Computed values

| crystal | symmetry | case | method | average volume per atom [Å^3/atom] |
|---|---|---|---|---|
| Ga2TiO5 | Cmcm | - | hybrid DFT (HSE06) | 11 |
| Ga1 Sc4 Tc1 | F-43m, cubic | - | DFT (r2SCAN) | 20 |
| Li1 Sc1 Se2 | R-3m, rhombohedral | - | DFT (r2SCAN) | 21 |
| Al1 Hf36 P17 Sn18 | P-3m1, trigonal | - | DFT (r2SCAN) | 21 |
| Al1 Hf15 N8 | Imm2, orthorhombic | - | DFT (r2SCAN) | 15 |
| Co3 Ni2 O8 | C2/m, monoclinic | - | DFT (r2SCAN) | 9 |
| Au2 Ba1 Bi2 | P21/m, monoclinic | - | r2SCAN+rVV10 | 28 |
| Cu15 Li1 Mo8 O32 | C2, monoclinic | - | r2SCANh | 15 |
| Au1 Pd23 Sb12 Te12 | R3, rhombohedral | - | DFT (r2SCAN) | 21 |
| Se1 Sn2 Te2 | R-3m, rhombohedral | - | DFT (LDA) | 28 |
| LaThCo4 | R3m | - | DFT (r2SCAN) | 16 |
| Li1 Pb11 Sn4 Te16 | Cm, monoclinic | treated as non-magnetic | HSEsol | 32 |